Simulation summary

Crystal	Space group	Theory	Result
Ac2CuO4	I4/mmm	DFT (r2SCAN)	max. atomic moment 0.51 μ_B; net magnetization 0.00 T; energy advantage of parallel spin alignment over the best alternative arrangement -72 meV per magnetic atom
Cs₂Zn₃S₄	#72	an optimally tuned hybrid with spin-orbit coupling	calculated band-gap energy 4.8 eV